{"formula": "Mg6Cd2Zn4Te3S9", "sg": "Pm", "xc": "TM", "remark": "doubtful: it includes the strain energy of another functional's geometry", "energy of mixing from Mg3CdZn2S6 and Mg3CdZn2Te6 in the R3m structure [meV/atom]": 68.05}